Simulation summary

crystal  space group  system  functional  remark  result  observed
Ir<sub>4</sub>PtAl<sub>5</sub>  P4/mmm, No. 123  -  DFT (PBEsol)  without LO-TO splitting  highest zone-center phonon frequency 436 cm-1  -
Cd4ZnS4Te  I-4m2  -  AM05+U  -  hole mass (harmonic mean over directions) 0.539 m_e  -
C<sub>2</sub>H<sub>3</sub>AgClN  P2<sub>1</sub>/m, No. 11  pressure: 6 GPa  evGW0@PBEsol  -  theoretical smallest direct gap 5.049 eV  -
BaLaGa<sub>2</sub>O<sub>6</sub>  Fm-3m, No. 225  -  DFT-LDA  -  formation energy -2.60 eV/atom  -
Y<sub>4</sub>C<sub>3</sub>  I-43d, No. 220  -  DFT (PBEsol)  -  hole mass (harmonic mean over directions) 0.130 m_e; shear modulus (Hill average) 31.39 GPa; Young's modulus (Hill average) 84.00 GPa; elastic constant C11 133.9 GPa; elastic constant C12 62.69 GPa  -
LiO  P4<sub>2</sub>/mnm, No. 136  +0.8% strain applied along the [100] axis  r2SCAN meta-GGA  -  energy relative to the unstrained cell -0.014 meV/atom; uniaxial stress, positive in tension -0.059 GPa  -
Pd<sub>3</sub>Ag  C2/m, No. 12  -  HSE06 hybrid DFT  -  volume 15.5 Å³/atom  -
CsK<sub>3</sub>Ag<sub>2</sub>As<sub>2</sub>  Pm, No. 6  -  r2SCAN meta-GGA  -  mean electron effective mass 0.32 m_e  -
ordered Si<sub>2.5</sub>Ge<sub>1.5</sub>C  R3m, No. 160  pressure: 4 GPa  r2SCAN+SOC  -  density of states within about 0.2 eV of the Fermi level 0.118 states/eV per atom  -
LiCd<sub>2</sub>AlO<sub>4</sub>  I-42m, No. 121  -  r2SCAN+D3(BJ)-ATM  doubtful  hole mass (harmonic mean over directions) 2.994 m_e  -
NbVRh2Pt2Zn2  C222  -  SOGGA  -  density of states within about 0.4 eV of the Fermi level 0.596 states/eV per atom; spin polarisation near the Fermi level 23.62 %; largest spin moment on one atom 0.469 μB  -
Ca2NbO4  I4/mmm  -  SCAN+rVV10  -  volume 13.4 Å³/atom  -
delafossite YCuO2  R-3m  +2% biaxial strain in the (11-20) plane  WC  -  energy relative to the unstrained cell 9.838 meV/atom; mean in-plane stress, positive in tension 5.143 GPa  -
Fe<sub>2</sub>C  I4/mcm, No. 140  -  r2SCAN meta-GGA  -  lattice constant a 4.837 Å; lattice constant c 4.567 Å; density 7.688 g/cm³; mean distance to the nearest neighbour 2.116 Å  Fe2C (phase not stated): density = 7.16 g/cm³ (X-ray density)
AuCu<sub>2</sub>Zn  P4/mmm, No. 123  -  HISS  -  theoretical band gap 0.00 eV  -
YIn<sub>2</sub>AlN<sub>4</sub>  I-4, No. 82  -  DFT (PBEsol)  -  theoretical band gap 1.17 eV  -
La2Zr2BiPb  Imma  -  r2SCAN+SOC  -  density of states within about 0.4 eV of the Fermi level 1.004 states/eV per atom  -
SnGe<sub>2</sub>N<sub>4</sub>  Imma, No. 74  -  PET-OMat-S (machine-learned potential)  without LO-TO splitting  highest zone-center phonon frequency 734 cm-1  -
Ba<sub>2</sub>SiO<sub>4</sub>  I4/mmm, No. 139  -  SevenNet-l3i5 (machine-learned potential)  -  formation energy -2.62 eV/atom  Ba2SiO4 (Pnma): formation enthalpy = -2284.9 kJ/mol, or -3.383 eV/atom (298 K)
hexagonal WC  P-6m2  -  DFT-LDA  -  lowest optical phonon at the zone centre (negative if imaginary) 599.5 cm⁻¹  -
MgZr<sub>2</sub>Ga  P4/mmm, No. 123  -  WC  -  density of states within about 0.2 eV of the Fermi level 0.800 states/eV per atom  -
Sc<sub>2</sub>CF<sub>2</sub>  R-3m, No. 166  -  rVV10  -  theoretical smallest direct gap 1.360 eV  -
LaLuO3  P63/mmc  -  r2SCAN+rVV10  doubtful  hole mass (harmonic mean over directions) 2.711 m_e  -
CuAl2AsSe2  I-4m2  -  DFT (PBEsol)  doubtful  mean electronic relative permittivity 8.818; long-wavelength refractive index (mean over directions) 2.970  -
Hf<sub>2</sub>CoPtGe<sub>2</sub>  P3m1, No. 156  -  MACE-MPA-0 (machine-learned potential)  -  elastic constant C44 78.97 GPa; Poisson's ratio (Hill average) 0.306; longitudinal speed of sound in a polycrystal 4.351 km/s; transverse speed of sound in a polycrystal 2.298 km/s; elastic Debye temperature 298.2 K  -
SrAg<sub>2</sub>GaGe  Imm2, No. 44  -  r2SCAN meta-GGA  -  volume 21.8 Å³/atom  -
Ba<sub>4</sub>SnP  P4/mmm, No. 123  -  r2SCAN meta-GGA  doubtful  phonon-limited resistivity at 300 K 93.7 μΩ cm  -
CsNaHgS2  I-4m2  -  DFT (PBEsol)  -  hole mass (harmonic mean over directions) 0.456 m_e; shear modulus (Hill average) 12.87 GPa; Young's modulus (Hill average) 32.74 GPa; elastic constant C11 54.64 GPa; elastic constant C12 12.79 GPa  -
tetragonal InAlGa2Sb4  I-4  -  r2SCAN meta-GGA  -  hole mass (harmonic mean over directions) 0.097 m_e; highest zone-centre vibration of the computed cell 301.0 cm⁻¹; energy of mixing from InAl3Sb4 and InGa3Sb4 in the I-42m structure 1.470 meV/atom  -
RbKCaH<sub>4</sub>  I4mm, No. 107  [001]–[100] shear strain: +5.4%  RS-DDH  -  theoretical band gap 5.83 eV  -
Ir2In2B  Immm  at 4.5 GPa  MACE-MPA-0 (machine-learned potential)  -  lowest optical phonon at the zone centre (negative if imaginary) 81.37 cm⁻¹  -
Ba<sub>3</sub>SrPd<sub>4</sub>Ag<sub>2</sub>  C2, No. 5  -  DFT (PBEsol)  -  longitudinal speed of sound in a polycrystal 3.329 km/s; transverse speed of sound in a polycrystal 1.645 km/s; elastic Debye temperature 187.7 K  -